r2SCAN meta-GGA run on monoclinic Lu10Na5CsO18 [C2/m] finished: magnetic moment = 0.0 μB/atom